DFT results

LaCu2GaGe (space group P4/nmm), (100) surface plane, 6.3 Å thick
functional: HSE06
theoretical band-gap energy: 0.00 eV

LaAgSeTe (space group R-3m), (11-20) surface plane, 4.7 Å thick
functional: HSE06
theoretical band-gap energy: 2.40 eV